Pd2PtSb in P4/mmm | r²SCAN | average Bader volume per Pd atom: 15.4 Å3 | average Bader volume per Pt atom: 18.2 Å3 | average Bader volume per Sb atom: 16.6 Å3
ZnZr2Sb3 in P-4m2 | r²SCAN | average Bader volume per Zr atom: 15.6 Å3 | average Bader volume per Zn atom: 17.1 Å3 | average Bader volume per Sb atom: 29.1 Å3
Cu5MnGe2 in P4/mmm | r²SCAN | average Bader volume per Mn atom: 11.2 Å3 | average Bader volume per Cu atom: 11.9 Å3 | average Bader volume per Ge atom: 15.6 Å3
Pt8LaBaB2 in P6/mmm | r²SCAN | average Bader volume per Ba atom: 20.0 Å3 | average Bader volume per La atom: 21.1 Å3 | average Bader volume per Pt atom: 18.7 Å3 | average Bader volume per B atom: 6.5 Å3
C12H13N5O5 in P2_1 | r2SCAN+rVV10 | average Bader volume per C atom: 8.3 Å3 | average Bader volume per H atom: 3.6 Å3 | average Bader volume per O atom: 16.7 Å3 | average Bader volume per N atom: 15.1 Å3
CeTlK2Se4 in P2/m | r2SCAN+rVV10 | average Bader volume per K atom: 21.6 Å3 | average Bader volume per Tl atom: 23.4 Å3 | average Bader volume per Ce atom: 20.6 Å3 | average Bader volume per Se atom: 37.9 Å3
Cs2PdH6 in Fm-3m | r²SCAN | average Bader volume per Cs atom: 40.4 Å3 | average Bader volume per Pd atom: 18.2 Å3 | average Bader volume per H atom: 11.3 Å3
LaSeO4F in C2/m | r²SCAN | average Bader volume per La atom: 18.1 Å3 | average Bader volume per Se atom: 8.3 Å3 | average Bader volume per O atom: 17.2 Å3 | average Bader volume per F atom: 16.9 Å3
monticellite (CaMgSiO4) in Pnma | r²SCAN | average Bader volume per Ca atom: 12.0 Å3 | average Bader volume per Mg atom: 4.8 Å3 | average Bader volume per Si atom: 2.9 Å3 | average Bader volume per O atom: 16.3 Å3
Au2La3Ge2 in C2/m | r²SCAN | average Bader volume per La atom: 23.9 Å3 | average Bader volume per Au atom: 26.9 Å3 | average Bader volume per Ge atom: 29.7 Å3
C19H16N2O2 in P-1 | r2SCAN+rVV10 | average Bader volume per C atom: 10.2 Å3 | average Bader volume per H atom: 6.4 Å3 | average Bader volume per O atom: 16.2 Å3 | average Bader volume per N atom: 13.5 Å3
C14H14CoN8O2 in P21/c | r2SCAN+rVV10 | average Bader volume per Co atom: 9.2 Å3 | average Bader volume per C atom: 9.7 Å3 | average Bader volume per O atom: 18.4 Å3 | average Bader volume per N atom: 12.8 Å3 | average Bader volume per H atom: 5.9 Å3
yttrium scandate (YScO3) in R-3 | r²SCAN | average Bader volume per Y atom: 12.7 Å3 | average Bader volume per Sc atom: 8.6 Å3 | average Bader volume per O atom: 14.6 Å3
Au2Cs4HI in Cmcm | r2SCAN+rVV10 | average Bader volume per Cs atom: 37.0 Å3 | average Bader volume per Au atom: 41.9 Å3 | average Bader volume per H atom: 20.5 Å3 | average Bader volume per I atom: 59.8 Å3
TcSrBa2O6 in P2_1/c | r²SCAN | average Bader volume per Ba atom: 23.7 Å3 | average Bader volume per Sr atom: 15.3 Å3 | average Bader volume per Tc atom: 8.8 Å3 | average Bader volume per O atom: 14.1 Å3
MgTlPS4 in P2_1/m | r²SCAN | average Bader volume per Tl atom: 30.9 Å3 | average Bader volume per Mg atom: 6.3 Å3 | average Bader volume per P atom: 9.6 Å3 | average Bader volume per S atom: 29.2 Å3